First-principles data

LiAg2IBr2 in I-4m2 | r2SCAN+rVV10 | E_form -0.77 eV/atom
Li₂WO₄·H₂O in P1 | PBEsol | E_form -1.91 eV/atom
NbTeSe in P3m1 | r2SCAN+rVV10 | E_form -0.73 eV/atom
TiZn7 in Fm-3m | r²SCAN | E_form -0.06 eV/atom
HoAg2In in Fm-3m | r²SCAN | E_form -0.41 eV/atom
Hf₇O₁₀F₈ in P2₁/m | HSE06 | E_form -3.72 eV/atom
SrCuN in P42/mmc | r²SCAN | E_form -0.52 eV/atom
Cr₂MnB₁₂ in Pnnm | r²SCAN | E_form -0.26 eV/atom
KTaW₂O₉ in C2 | r²SCAN | E_form -2.57 eV/atom
Li₄CoAl₃O₈ in R3̄m | r²SCAN | E_form -2.66 eV/atom
NaCd₂ in P6/mmm | r²SCAN | E_form -0.12 eV/atom; vs expt.: NaCd2 (Fd-3m): formation enthalpy = -8.5 kcal/mol (298 K)
NaSrBN₂ in Aem2 | r²SCAN | E_form -1.04 eV/atom